Computed values

r2SCAN run on YHf4S8 (space group R-3m) finished: absorption of a small sphere in water (400 to 700 nm) = 6.9 μm²/μm³, absorption of a small sphere in water (700 to 1350 nm) = 20 μm²/μm³
r2SCAN run on Ho4PdGa12 (space group Im-3m) finished: absorption of a small sphere in water (400 to 700 nm) = 11 μm²/μm³, absorption of a small sphere in water (700 to 1350 nm) = 3.5 μm²/μm³
r2SCAN run on La₂Pd₄ZnP₃ (space group P-4m2) finished: absorption of a small sphere in water (400 to 700 nm) = 18 μm²/μm³, absorption of a small sphere in water (700 to 1350 nm) = 8.4 μm²/μm³
r2SCAN run on ordered CaAu₂In₀.₅Ga₁.₅ (space group P-4m2) finished: absorption of a small sphere in water (400 to 700 nm) = 26 μm²/μm³, absorption of a small sphere in water (700 to 1350 nm) = 4.9 μm²/μm³